DFT results

Within a collision-limit estimate on CCSD(T)//PBE0-D3(BJ) with Lindemann falloff, the gas-phase reaction Al(CH3CH(CH2)CH3)F2 → AlF2 + CH3CH(CH2)CH3 (remark: not checked against measurements) is found to have a log10 of an upper bound on the rate constant in s⁻¹ at 300 °C, in 100 Pa of N2 of -11.1.